Simulation summary

| Formula | Space group | Case | Method | Result |
|---|---|---|---|---|
| triclinic ordered In₀.₂₅Ga₀.₂₅Al₀.₅N | P1 | - | PET-OMat-S (machine-learned potential) | volume 12.1 Å³/atom |
| rhombohedral ordered Na₀.₅Li₀.₅Ta₀.₅Nb₀.₅O₃ | R3 | +1.5% (0001) biaxial strain | PBEsol | volume 11.6 Å³/atom |
| orthorhombic WVO₄ | Cmmm | ferromagnetic | PBE | formation energy -2.15 eV/atom |
| orthorhombic Ag₂FeGaF₇ | Imma | - | PBE+U | formation energy -2.24 eV/atom |
| monoclinic ordered PbSe₀.₄Te₀.₆ | C2/m | -0.5% (001) biaxial strain | PBEsol | volume 31.2 Å³/atom |
| Na6LiAgS4 | C2/m | -1% biaxial strain in the (010) plane | PET-OMat-S (machine-learned potential) | energy relative to the unstrained cell 0.787 meV/atom; mean in-plane stress, positive in tension -0.543 GPa |
| monoclinic HfSnO₄ | P2₁/c | - | PBEsol | computed smallest direct gap 2.260 eV |
| tetragonal arsenic(V) fluoride (AsF₅) | I4/m | -0.5% (001) biaxial strain | rev-vdW-DF2 | lattice constant c 3.876 Å; density 3.541 g/cm³; longest distance from F to its first shell of neighbours 1.938 Å; strain normal to the (001) plane 0.035 % |